α-alumina, pair made of the aluminum vacancy and a calcium substitutional on aluminum, charge -3, spin 1/2, about C1 symmetry, nucleus: O with 2 Al at 1.79 to 1.83 Å and 1 Ca at 2.07 Å, with the most spin | DFT-HSE06 | ¹⁷O principal hyperfine coupling constant (smallest in magnitude) 26.2 MHz | oxygen-17 hyperfine interaction tensor eigenvalue with the middle absolute value 27.1 MHz | largest-magnitude principal value of the ¹⁷O hyperfine tensor -293 MHz | core-polarization contribution to the ¹⁷O isotropic hyperfine coupling constant 88.1 MHz
monoclinic hafnium oxide, bismuth substitutional on hafnium, charge 0, spin 1/2, about C1 symmetry, nucleus: O with 2 Hf at 2.02 to 2.12 Å and 1 Bi at 2.12 Å, 2.12 Å from the atom with the most spin | DFT-HSE06 (remark: this charge is never the stable one) | ¹⁷O principal hyperfine coupling constant (smallest in magnitude) -23.1 MHz | oxygen-17 hyperfine interaction tensor eigenvalue with the middle absolute value -23.4 MHz | largest-magnitude principal value of the ¹⁷O hyperfine tensor -81.2 MHz | core-polarization contribution to the ¹⁷O isotropic hyperfine coupling constant 15.9 MHz
zircon-type hafnium silicate, pair made of a boron substitutional on silicon and an aluminum substitutional on silicon, charge -1, spin 1/2, about Cs symmetry, nucleus: O with 1 B at 1.62 Å and 2 Hf at 2.31 to 2.36 Å, with the most spin | DFT-HSE06 | ¹⁷O principal hyperfine coupling constant (smallest in magnitude) 72.9 MHz | oxygen-17 hyperfine interaction tensor eigenvalue with the middle absolute value 73.6 MHz | largest-magnitude principal value of the ¹⁷O hyperfine tensor -307 MHz | core-polarization contribution to the ¹⁷O isotropic hyperfine coupling constant 108 MHz
α-quartz silica in P3221, No. 154, pair made of a tin substitutional on silicon and a hafnium substitutional on silicon, charge +1, spin 1/2, about C1 symmetry, nucleus: O with 1 Si at 1.61 Å and 1 Hf at 1.89 Å, 2.54 Å from the atom with the most spin | DFT-HSE06 | ¹⁷O principal hyperfine coupling constant (smallest in magnitude) 0.17 MHz | oxygen-17 hyperfine interaction tensor eigenvalue with the middle absolute value 0.52 MHz | largest-magnitude principal value of the ¹⁷O hyperfine tensor -21.2 MHz | core-polarization contribution to the ¹⁷O isotropic hyperfine coupling constant 5.70 MHz